r2SCAN+rVV10 gives the band of the skeletal bend at W bonded to five F and three Ru (mixed with the Ru-F stretch of F bonded to Ru and W; the lower in wavenumber of 2 such; one mode per cell) at the reacting site before the step WF5* → WF4* + F* (earlier: WF6 dissociates at its bond to F) on clean Ru(0001) surface (A_cell = 1.0 nm²) (remark: not checked against measurements) an integrated IR absorption intensity per cell, polarised along the surface normal of 2.6 km/mol. PBEsol gives the band of the bend of OH bonded to Si (mixed with the Si-O stretch of OH bonded to Si; motion of the slab's own bonds; the higher in wavenumber of 2 such; 2 modes per cell) at the reacting site before the step O-SiMe3* + AlMe3 → O-AlMe2* + SiMe4 (earlier: SiMe3(NMe2) binds at O-H and loses NMe2 as HNMe2) on hydroxylated α-cristobalite SiO2(101) (single silanols, 4.9 OH/nm²) (A_cell = 1.6 nm²) (remark: not checked against measurements; rough, from few k-points) an infrared intensity per cell, sum of the two in-plane polarizations of 230 km/mol. r2SCAN+rVV10 gives the band of the antisymmetric Hf-O stretch of O bonded to two Hf and Mo (one mode per cell) at the reacting site before the step O-MoF5* + H2O → O-MoF4(OH)* + HF (earlier: MoF6 binds at O-H and loses F as HF) on hydroxylated monoclinic HfO2(-111) with terminal and bridging OH densities of 2.3 and 2.3 nm⁻² respectively (A_cell = 1.3 nm²) (remark: not checked against measurements; other bonds also changed, which the equation doesn't show) an integrated IR absorption intensity per cell, polarised along the surface normal of 6.8 km/mol. PBEsol gives the band of the P-H stretch of PH bonded to Ga, In and P (one mode per cell) at the reacting site before the step Zn(CH3)2(g) + H* → ZnCH3* + CH4(g) (at a surface P atom; with one H on each dimer) on H-covered In0.5Ga0.5P(001) 2×2 surface (A_cell = 1.3 nm²) (remark: not checked against measurements) an integrated IR absorption intensity per cell, polarised along the surface normal of 1.4 km/mol. r2SCAN+rVV10 gives the band of the Si-H stretch of SiH2 bonded to three Ir (the lower in wavenumber of 2 such; one mode per cell) at the reacting site before the step SiH3* → SiH2* + H* (earlier: SiH4 dissociates at its bond to H) on clean Ir(111) surface (A_cell = 1.0 nm²) (remark: not checked against measurements; one H had left the Si atom beforehand, which the equation doesn't show) an integrated IR absorption intensity per cell, polarised along the surface normal of 2.5 km/mol. r2SCAN+rVV10 predicts that the band of the bend of OH bonded to two Zn (one mode per cell) at the reacting site before the step O-H* + AlMe3 → O-AlMe2* + CH4 on amorphous InGaZnO4 with 6.9 OH per nm² (1.2 nm² cell) (remark: not checked against measurements; one small patch, and a learned potential made the glass) has an integrated IR absorption intensity per cell, polarised along the surface normal of 2.4 km/mol. r2SCAN+rVV10 predicts that the band of the W-O stretch of O bonded to Mo and three W (mixed with the Mo-O stretch of O bonded to Mo and three W; the 2nd highest in wavenumber of 3 such; 2 modes per cell) at the reacting site after the step MoO2Cl* → MoO2* + Cl* (earlier: MoO2Cl2 dissociates at its bond to Cl) on clean W(110) surface (A_cell = 1.1 nm²) (remark: not checked against measurements; other bonds also changed, which the equation doesn't show; the product may have lower forms) has an integrated IR absorption intensity per cell, polarised along the surface normal of 0.4 km/mol. PBEsol predicts that the band of the N-C stretch of C bonded to two C and N (mixed with the C-C stretch of CH bonded to two C; one mode per cell) at the reacting site after the step aniline → NHPh* + H* (aniline dissociates at a bond to H) on bare Cu(111) (0.9 nm² cell) (remark: not checked against measurements; the product may have lower forms) has an integrated IR absorption intensity per cell, polarised along the surface normal of 1.7 km/mol.